Crystal, Case, Theory, Remark, top of the ALD temperature window over a 50 to 400 °C sweep [°C]
"thermal ALD of platinum on Pt(111) with Pt(CH3)2(CO)2 as the precursor, followed by O2 and then CH3OH", "doses: 10 Pa for 2 s then 100 Pa for 10 s then 100 Pa for 10 s, with 5 s purges", a mean-field microkinetic model on rev-vdW-DF2 (worse than guessing on published processes), "this model missed its lab check; the model has no sink for the precursor's carbon, so any that stays limits growth; no sign that the precursor is stable; saturation is unsure, as dense layers rebuild the surface; rests on which adsorbates are assumed to crowd each other; the precursor may go on decomposing, so the real window may end far lower; the film may be impure", 400
RhSi thermal ALD (Rh(acac)3/purge/SiH2Cl2/purge) on Si-terminated MnP-type RhSi(011) in the b < a < c setting, "doses: 10 Pa for 2 s then 100 Pa for 10 s, with 5 s purges, acac: acetylacetonate", a mean-field microkinetic model on rev-vdW-DF2 (worse than guessing on published processes), "this model missed its lab check; growth from the precursor alone may be false; the model has no sink for the precursor's carbon, so any that stays limits growth; no sign that the precursor is stable; some by-products' volatility is assumed; rests on which adsorbates are assumed to crowd each other; the precursor may go on decomposing, so the real window may end far lower; the film may be impure", 375